Computed values

1. Al2Cu (P-3m1): WC D(E) averaged from about 0.2 eV below to about 0.2 eV above EF 0.244 states/eV per atom, Fermi velocity averaged over the Fermi surface 10.06 10⁵ m/s
2. YLuSi2O7 (C2), +2.25% uniaxial deformation along [010]: PBEsol atomic volume 12.7 Å3/atom
3. Ba2SmCu3O7 (Pmmm), +2.4% biaxial strain in the (001) plane: PBEsol maximum distance from Ba to its first-shell neighbors 2.949 Å, out-of-plane strain normal to (001) -1.925 %
4. Ti4CN3 (Cmmm), -1% biaxial strain parallel to (001): r2SCAN+rVV10 D(E) averaged from about 0.2 eV below to about 0.2 eV above EF 0.353 states/eV per atom